{"compound": "intermetallic Fe₆Co₂Pt₃Ni", "space_group": "Amm2", "system": "(100) plane strained biaxially by +2.25%", "method": "WC", "N(E) within ~0.4 eV of E_F [states/eV per atom]": 0.913, "spin polarization around the Fermi energy [%]": -47.07, "maximum spin magnetic moment on a single atom [μ_B]": 2.838}
{"compound": "FePt2", "space_group": "I41/amd", "system": "no spin", "method": "r2SCAN meta-GGA", "N(E) within ~0.4 eV of E_F [states/eV per atom]": 1.761, "ΔE relative to the FM-initialized calculation [meV per Fe atom]": 1757}
{"compound": "tungsten germanide (W₅Ge₃)", "space_group": "I4/mcm", "system": "+4.5% [100]/[001] shear strain", "method": "DFT (PBEsol)", "N(E) within ~0.4 eV of E_F [states/eV per atom]": 0.610, "total energy per atom referenced to zero strain [meV atom⁻¹]": 7.499, "τ [GPa]": 3.546}
{"compound": "SnSi₄C", "space_group": "P3m1", "system": "(0001) plane strained biaxially by -2%", "method": "rev-vdW-DF2", "N(E) within ~0.4 eV of E_F [states/eV per atom]": 0.246, "mean biaxial stress (tension positive) [GPa]": -3.020}
{"compound": "vanadium nickel silicide (VNiSi)", "space_group": "Pnma", "system": "+2.4% uniaxial deformation along [001]", "method": "DFT (PBEsol)", "N(E) within ~0.4 eV of E_F [states/eV per atom]": 0.777, "total energy per atom referenced to zero strain [meV atom⁻¹]": 4.262, "applied uniaxial stress (σ > 0 for tension) [GPa]": 4.864}
{"compound": "nickel aluminum phosphide (Ni₁₂AlP₃)", "space_group": "P4/mmm", "method": "r2SCAN meta-GGA", "N(E) within ~0.4 eV of E_F [states/eV per atom]": 0.735, "G_VRH [GPa]": 89.55, "polycrystalline Young's modulus (Hill) [GPa]": 236.6, "elastic stiffness constant C11 [GPa]": 317.6, "elastic stiffness constant C12 [GPa]": 173.0, "elastic stiffness constant C13 [GPa]": 172.0}
{"compound": "tungsten tantalum selenide (WTa₃Se₈)", "space_group": "P-6m2", "method": "rev-vdW-DF2", "N(E) within ~0.4 eV of E_F [states/eV per atom]": 0.535}
{"compound": "Hf3Te", "space_group": "I-4", "method": "r2SCAN meta-GGA", "N(E) within ~0.4 eV of E_F [states/eV per atom]": 0.602, "G_VRH [GPa]": 43.18, "polycrystalline Young's modulus (Hill) [GPa]": 115.9, "elastic stiffness constant C11 [GPa]": 177.6, "elastic stiffness constant C12 [GPa]": 108.5, "elastic stiffness constant C13 [GPa]": 78.86}